DFT results

1. monoclinic Cd2Zn3SSe4 (C2), Se_S^{0} defect, 40-atom cell, from the pure elements: HSE06 E_f 0.1 eV
2. monoclinic InAuAs2 (C2/m), V_As^{0} defect, 36-atom cell, from the pure elements: PBEsol E_f 1.9 eV
3. tetragonal Ru2Rh3CoAl6 (I4/mmm), Co_Rh^{0} defect (site 1 of 2), 24-atom cell, from the pure elements: MACE-MPA-0 (machine-learned potential) E_f 1.1 eV
4. orthorhombic W2MoVSe8 (Pmm2), Vac_Se^{0} defect (site 4 of 4), 24-atom cell, from the pure elements: r²SCAN (remark: doubtful: it includes the strain energy of another functional's geometry) E_f 2.2 eV
5. trigonal HgZnSeTe (P3m1), Te_i^{0} defect, 32-atom cell, from the pure elements: LDA E_f 3.0 eV
6. orthorhombic NbWMo2Se8 (Imm2), V_Se^{0} defect (site 1 of 4), 24-atom cell, from the pure elements: optB88-vdW (remark: doubtful: it includes the strain energy of another functional's geometry) E_f 2.3 eV
7. orthorhombic InGa4AlP6 (Pmm2), V_P^{0} defect (site 1 of 6), 24-atom cell, from the pure elements: MS0 (remark: doubtful: it includes the strain energy of another functional's geometry) E_f 3.5 eV
8. tetragonal MgHf2Pd9 (P4/mmm), V_Pd^{0} defect (site 3 of 4), 24-atom cell, from the pure elements: MACE-MPA-0 (machine-learned potential) E_f 2.2 eV